[r2SCAN meta-GGA] MoLaN3 (110) surface [#15]: ionization energy = 4.94 eV
[r2SCAN+rVV10] Y2Te2S (001) surface [#70]: ionization energy = 5.29 eV
[r2SCAN meta-GGA] In3ScO6 (111) surface [#206]: ionization energy = 6.35 eV
[r2SCAN meta-GGA] orthorhombic MnTbO3 (100) surface (remark: 4f levels left out): ionization energy = 4.70 eV
[r2SCAN meta-GGA] DyTaO4 [P2/c], (010) surface (remark: 4f levels left out): ionization energy = 7.88 eV
[r2SCAN meta-GGA] Cs3FeO3 [P21/c], (11-1) surface: ionization energy = 1.40 eV
[r2SCAN meta-GGA] GaBa2GeP (100) surface [#11]: ionization energy = 2.69 eV
[r2SCAN+rVV10] NbCa2O4 (111) surface [#55]: ionization energy = 2.49 eV
[r2SCAN meta-GGA] Sr2Cu(PO4)2 [C2/m], (001) surface: ionization energy = 6.13 eV
[r2SCAN+U] Ti2VO4 [Fdd2], (010) surface: ionization energy = 3.98 eV
[r2SCAN meta-GGA] pre-perovskite PbTiO3 [I4/m], (110) surface: ionization energy = 5.31 eV; vs measured: PbTiO3 (P4mm): ionisation energy = 6.9 eV (valence band maximum relative to vacuum)
[r2SCAN meta-GGA] Ti2CaO5 (001) surface [#59]: ionization energy = 5.73 eV